[DFT-LDA] monoclinic CaGe3S4 (space group Pm), Na at the Ca position (Na_{Ca}), on 1 of 4 sublattice sites: calculated maximum gap around the Fermi energy = 0.524 eV, calculated gap between the highest occupied and lowest unoccupied levels = 0.000 eV
[r2SCAN0] KZnB3O6 (space group P-1), neutral Zn interstitial, 44-atom cell: calculated maximum gap around the Fermi energy = 4.470 eV, calculated gap between the highest occupied and lowest unoccupied levels = 4.470 eV
[HSE06 hybrid DFT] Cd3Zn5Se4Te4 (space group Cm): calculated maximum gap around the Fermi energy = 0.918 eV, calculated gap between the highest occupied and lowest unoccupied levels = 0.918 eV
[HSE06 hybrid DFT] monoclinic MgCd3Zn2O6 (space group Cm): calculated maximum gap around the Fermi energy = 1.817 eV, calculated gap between the highest occupied and lowest unoccupied levels = 1.817 eV